formula & symmetry & system & functional & remark & surface formation energy [J m⁻²] & observed \\
\hline
beta-trisilicon tetranitride & - & (0001) face, 5.8 Å film & optB88-vdW & doubtful: it includes the strain energy of another functional's geometry & 2.9 & Si3N4 (phase not stated): mean surface energy 1.8 J/m² (clean powder surface) \\
ordered CdS$_{0.5}$Te$_{0.5}$ & P3m1 & (11$\bar{2}$0) face, 8.7 Å film & PET-OMAD-S (machine-learned potential) & - & 0.2 & - \\
CaMgC$_{4}$ & Cm & (010) face, 5.5 Å film & PBEsol+D3 & doubtful: it includes the strain energy of another functional's geometry & 0.8 & - \\
ordered Cs$_{0.5}$Rb$_{0.5}$ & P2$_{1}$/m & (010) face, 12.6 Å film & DFT (PBEsol) & - & 0.1 & - \\
Cd$_{3}$S$_{2}$Se & P3m1 & (11$\bar{2}$0) face, 8.5 Å film & PBE+D3(BJ) & doubtful: it includes the strain energy of another functional's geometry & 0.5 & - \\
BeSnP$_{2}$ & I$\bar{4}$2d & (110) face, 5.7 Å film & DFT (PBE) & doubtful: it includes the strain energy of another functional's geometry & 1.0 & - \\
CaCd2As2 & P-3m1 & (11-20) surface, 6.7 Å film & PW91 & doubtful: it includes the strain energy of another functional's geometry & 0.6 & - \\
titanium monocarbide & P6$_{3}$/mmc & (0001) face, 17.2 Å film & PET-OMAD-S (machine-learned potential) & - & 1.9 & TiC (Fm-3m): mean surface energy 1.19 J/m² (polycrystal) \\
BaAg$_{2}$As$_{2}$ & I4/mmm & (100) face, 4.5 Å film & DFT (PBE) & doubtful: it includes the strain energy of another functional's geometry & 0.7 & - \\
Ba2PtAuAs2 & P-6m2 & (11-20) surface, 8.9 Å film & SevenNet-0 (machine-learned potential) & - & 0.5 & - \\
tungsten mononitride & P6$_{3}$mc & (10$\bar{1}$0) face, 5.0 Å film & r2SCAN+SOC & doubtful: it includes the strain energy of another functional's geometry & 1.2 & - \\
δ′-dititanium nitride & - & (110) face, 5.8 Å film & DFT (PBEsol) & - & 3.0 & - \\
Ge4SiC3 & P3m1 & (11-20) surface, 5.0 Å film & PET-OMAD-S (machine-learned potential) & - & 1.1 & - \\
MoPt2-type VNi$_{2}$ & - & (001) face, 15.0 Å film & DFT (PBE) & doubtful: it includes the strain energy of another functional's geometry & 2.7 & - \\
Ti$_{2}$TaWN$_{2}$ & P4mm & (110) face, 4.3 Å film & DFT (PBEsol) & - & 1.7 & - \\
alpha-cristobalite germanium oxide & P4$_{1}$2$_{1}$2 & (100) face, 5.0 Å film & DFT (PBE) & doubtful: it includes the strain energy of another functional's geometry & 0.5 & - \\